{"compound": "Sr2PtZn4Ge3", "space_group": "P-4m2, tetragonal", "method": "r²SCAN", "absorption of a small sphere in water (400 to 700 nm) [μm²/μm³]": 13, "absorption of a small sphere in water (700 to 1350 nm) [μm²/μm³]": 7.4}